Computed values

formula  system  method  result
entrance-channel complex of the gas-phase NiCl2 + SiH2I2 → NiClI + SiH2ClI exchange reaction  total spin 1  ωB97X-D3(BJ)  entropy difference ΔS vs. free reactants (298 K, 1 bar) -141.4 J/(mol K); q_Hirshfeld (first reactant fragment) -0.23 e; fragment spin population of reactant 1 1.89
pre-reaction complex of the gas-phase protolysis Ta(CH3)3Cl2 + CH3C(O)OH → Ta(CH3C(O)O)(CH3)2Cl2 + CH4  multiplicity = 1  ωB97X-D3(BJ)  entropy difference ΔS vs. free reactants (298 K, 1 bar) -169.6 J/(mol K); length of the additional Cl-H bond between the two reactants 2.13 angstrom; order of the additional chlorine-hydrogen bond between the two reacting species from Mayer analysis 0.13; q_Hirshfeld (first reactant fragment) -0.15 e
product complex of the gas-phase abstraction Rh(EtCp)(CO)2 + O → Rh(cyclo[C(CHCH3)CHCHCHCH])(CO)2 + OH  total spin 1  ωB97X-D3(BJ)  entropy difference ΔS vs. free reactants (298 K, 1 bar) -99.3 J/(mol K); length of the additional Rh-O bond between the two reactants 2.26 angstrom; order of the additional rhodium-oxygen bond between the two reacting species from Mayer analysis 0.66; q_Hirshfeld (first reactant fragment) 0.46 e; fragment spin population of reactant 1 1.68
product complex for the gas-phase ligand-exchange reaction Ga(C2H5)3 + Ga(CH3)3 → Ga(C2H5)2(CH3) + Ga(C2H5)(CH3)2  multiplicity = 1  ωB97X-D3(BJ)  entropy difference ΔS vs. free reactants (298 K, 1 bar) -197.2 J/(mol K); Ga-Ga bond length for the extra bond linking the two reactants 2.54 angstrom; MBO of the additional inter-reactant Ga–Ga bond 0.23; length of the additional Ga-C bond between the two reactants 2.20 angstrom; order of the additional gallium-carbon bond between the two reacting species from Mayer analysis 0.55; q_Hirshfeld (first reactant fragment) -0.08 e
reactant complex of the gas-phase reaction HfCp2Cl2 + cyclo[OSiH2OSiH2] → Hf(OSiH2OSiH2(cyclo[CHCHCHCHCH]))CpCl2  singlet; second reactant: a molecular model of a siloxane ring of two Si; surface modeled: silica  ωB97X-D3(BJ)  entropy difference ΔS vs. free reactants (298 K, 1 bar) -173.6 J/(mol K); length of the additional Cl-Si bond between the two reactants 2.74 angstrom; order of the additional chlorine-silicon bond between the two reacting species from Mayer analysis 0.26; q_Hirshfeld (first reactant fragment) 0.10 e
reaction intermediate of TiHCl3 + BH3 → TiH2Cl2 + BH2Cl (ligand exchange, gas phase)  singlet state, old and new bonds both present  ωB97X-D3(BJ)  entropy difference ΔS vs. free reactants (298 K, 1 bar) -151.2 J/(mol K); length of the additional Ti-B bond between the two reactants 2.22 angstrom; order of the additional titanium-boron bond between the two reacting species from Mayer analysis 0.45; length of the additional Ti-H bond between the two reactants 1.99 angstrom; order of the additional titanium-hydrogen bond between the two reacting species from Mayer analysis 0.24; q_Hirshfeld (first reactant fragment) 0.07 e
an intermediate of the gas-phase ligand exchange MoF5 + AlI3 → MoF4I + AlFI2  doublet, with both the old and the new bonds  ωB97X-D3(BJ)  entropy difference ΔS vs. free reactants (298 K, 1 bar) -182.9 J/(mol K); q_Hirshfeld (first reactant fragment) -0.01 e; fragment spin population of reactant 1 0.97
the reactant complex of the gas-phase protolysis Ti(N(CH3)2)3Cp + CH3OH → Ti(N(CH3)2)3(CH3O) + CpH  singlet  ωB97X-D3(BJ)  entropy difference ΔS vs. free reactants (298 K, 1 bar) -162.9 J/(mol K); q_Hirshfeld (first reactant fragment) 0.06 e
product complex of the gas-phase protolysis Ti(N(CH3)2)2Cl2 + HI → Ti(N(CH3)2)Cl2I + HN(CH3)2  multiplicity = 1  ωB97X-D3(BJ)  entropy difference ΔS vs. free reactants (298 K, 1 bar) -162.3 J/(mol K); q_Hirshfeld (first reactant fragment) 0.05 e
the reactant complex of the gas-phase insertion AlH(CH3)2 + GeH2 → AlH(GeH2CH3)(CH3)  singlet  ωB97X-D3(BJ)  entropy difference ΔS vs. free reactants (298 K, 1 bar) -164.3 J/(mol K); length of the additional Al-H bond between the two reactants 1.78 angstrom; order of the additional aluminum-hydrogen bond between the two reacting species from Mayer analysis 0.40; length of the additional H-Ge bond between the two reactants 1.72 angstrom; order of the additional hydrogen-germanium bond between the two reacting species from Mayer analysis 0.55; q_Hirshfeld (first reactant fragment) 0.05 e
reactant complex of the gas-phase protolysis ScCp2Cl + N2H4 → Sc(NH2NH)CpCl + CpH  multiplicity = 1  ωB97X-D3(BJ)  entropy difference ΔS vs. free reactants (298 K, 1 bar) -180.2 J/(mol K); q_Hirshfeld (first reactant fragment) -0.21 e
product complex for the gas-phase ligand-exchange reaction WH3F3 + SiH4 → WH4F2 + SiH3F  multiplicity = 1  ωB97X-D3(BJ)  entropy difference ΔS vs. free reactants (298 K, 1 bar) -133.3 J/(mol K); q_Hirshfeld (first reactant fragment) -0.11 e
reaction intermediate of GaF3 + SnCl4 → GaClF2 + SnCl3F (ligand exchange, gas phase)  singlet state, old and new bonds both present  ωB97X-D3(BJ)  entropy difference ΔS vs. free reactants (298 K, 1 bar) -149.7 J/(mol K); q_Hirshfeld (first reactant fragment) -0.15 e
reactant complex of the gas-phase protolysis Al(CH3CH(CH3)O)(CH3)(OH) + H2O → Al(CH3CH(CH3)O)(OH)2 + CH4  multiplicity = 1  ωB97X-D3(BJ)  entropy difference ΔS vs. free reactants (298 K, 1 bar) -144.7 J/(mol K); q_Hirshfeld (first reactant fragment) -0.24 e
product complex of the gas-phase ligand exchange Ir(acac)(cod) + AlCl3 → Ir(cod)Cl + Al(acac)Cl2  singlet; acac: acetylacetonate, cod: 1,5-cyclooctadiene  ωB97X-D3(BJ)  entropy difference ΔS vs. free reactants (298 K, 1 bar) -184.6 J/(mol K); length of the additional Ir-Al bond between the two reactants 2.66 angstrom; order of the additional iridium-aluminum bond between the two reacting species from Mayer analysis 0.29; length of the additional Ir-Cl bond between the two reactants 2.37 angstrom; order of the additional iridium-chlorine bond between the two reacting species from Mayer analysis 0.54; q_Hirshfeld (first reactant fragment) 0.18 e
entrance-channel complex of the gas-phase TiH2I2 + BH3 → TiH3I + BH2I exchange reaction  multiplicity = 1  ωB97X-D3(BJ)  entropy difference ΔS vs. free reactants (298 K, 1 bar) -150.6 J/(mol K); length of the additional Ti-B bond between the two reactants 2.10 angstrom; order of the additional titanium-boron bond between the two reacting species from Mayer analysis 0.67; length of the additional Ti-H bond between the two reactants 1.94 angstrom; order of the additional titanium-hydrogen bond between the two reacting species from Mayer analysis 0.29; length of the additional H-B bond between the two reactants 1.26 angstrom